DFT results

a mean-field microkinetic model on rev-vdW-DF2 (worse than guessing on published processes) predicts that thermal ALD of CoSi2 on Si-terminated CoSi2(111) from Co(iPr-dad)2, then SiH3N(CH3)2 (doses: 10 Pa for 2 s then 100 Pa for 10 s, with 5 s purges, iPr-dad: 1,4-diisopropyl-1,4-diazabutadiene) (remark: this model missed its lab check; growth from the precursor alone may be false; the model has no sink for the precursor's carbon, so any that stays limits growth; no growth of CoSi2, with solid Si3N4 favoured; that may be false, as this functional puts deposition too far uphill) has a net Co atom uptake per ALD cycle at 300 °C of 0.00 atoms/nm², a net Si atom uptake per ALD cycle at 300 °C of 0.00 atoms/nm², a net Co atom uptake per ALD cycle at 400 °C of 0.00 atoms/nm² and a net Si atom uptake per ALD cycle at 400 °C of 0.00 atoms/nm².